DFT results

| crystal | symmetry | system | functional | result |
|---|---|---|---|---|
| Mg2Cd8S6TeSe3 | Pm | at 6 GPa | r2SCAN meta-GGA | V/N 24.6 Å³ per atom |
| tetragonal Fe6Co2MnNi | P4mm | - | PBEsol+SOC | magnetic moment 1.99 Bohr magnetons per atom |